HfNiAl5 [P4/mmm] by r²SCAN => calculated electronic band gap 0.00 eV
CaNi2O3(O2) [Pmmn] by HSE => calculated electronic band gap 1.86 eV
Cs2PtH4 [P42/mnm] by HSE => calculated electronic band gap 4.39 eV
Na2Mg2BiP [P4mm] by HSE => calculated electronic band gap 0.92 eV
Pb(AsF6)2 [P-4m2] by HSE => calculated electronic band gap 7.32 eV
AgIn2SbTe2 [Cmc21] by HSE => calculated electronic band gap 0.47 eV
Y2NbRu5B2 [P4/mbm] by r²SCAN => calculated electronic band gap 0.00 eV
BaMnO2Se [Cmcm] by HSE => calculated electronic band gap 1.30 eV